optB88-vdW on rev-vdW-DF2 geometries gives an ordered monolayer of the thiol C12H23F3S (R-SH → RS* + ½ H2, R = 12,12,12-trifluorododecyl) on bare Cu(100) surface (2-molecule cell, 4.51 molecules/nm²) (remark: not checked against measurements; without the metal adatoms that real thiolates bind) an average reaction energy per adsorbate (uncoated surface and gas as reference, negative = favourable) of -2.80 eV.